DFT results

diamond cubic Si [Fd-3m], Zn on Si's site, in its lowest form at each charge by HSE06 (remark: the spin is unsure) -> (0/-1) charge transition level above the VBM at -1.5% hydrostatic volume change 0.308 eV, (0/-1) charge transition level above the VBM at +1.5% hydrostatic volume change 0.322 eV, defect level (0/-1) above Ev with -2% biaxial strain in the (001) plane, in the energetically preferred orientation 0.280 eV, defect level (0/-1) above Ev with +2% biaxial strain in the (001) plane, in the energetically preferred orientation 0.158 eV, thermodynamic transition level (0/-1) relative to the valence band maximum, uniaxial stress along [110] giving -1% strain, energetically preferred orientation 0.220 eV, thermodynamic transition level (0/-1) relative to the valence band maximum, uniaxial stress along [110] giving +1% strain, energetically preferred orientation 0.304 eV
4H-CSi, Ni_i defect, lowest-energy structure taken separately for each charge by HSE06 (remark: not checked against measurements) -> (+2/+1) charge transition level above the VBM at -1.5% hydrostatic volume change 0.415 eV, (+2/+1) charge transition level above the VBM at +1.5% hydrostatic volume change 0.331 eV, (+2/+1) charge transition level above the VBM at -2% biaxial strain in the (001) plane 0.311 eV, (+2/+1) charge transition level above the VBM at +2% biaxial strain in the (001) plane 0.238 eV, thermodynamic transition level (+2/+1) relative to the valence band maximum, uniaxial stress along [100] giving -1% strain, energetically preferred orientation 0.300 eV, thermodynamic transition level (+2/+1) relative to the valence band maximum, uniaxial stress along [100] giving +1% strain, energetically preferred orientation 0.325 eV
monoclinic HfO2 [P21/c], Ti on Hf's site next to interstitial F, in its lowest form at each charge by HSE06 (remark: the supercell may bias an open shell's anisotropy; not checked against measurements) -> (-1/-2) charge transition level above the VBM at -1.5% hydrostatic volume change 4.012 eV, (-1/-2) charge transition level above the VBM at +1.5% hydrostatic volume change 3.868 eV, (-1/-2) charge transition level above the VBM at -2% biaxial strain in the (001) plane 4.144 eV, thermodynamic transition level ε(-1/-2) relative to the valence band maximum, uniaxial stress along [100] giving -1% strain 3.996 eV, thermodynamic transition level ε(-1/-2) relative to the valence band maximum, uniaxial stress along [100] giving +1% strain 3.862 eV